According to PBE, Zn₂Zr₄NiPdIn₂ (Amm2, no. 38) has a mean distance from Pd to its 9 nearest neighbours of 2.798 Å.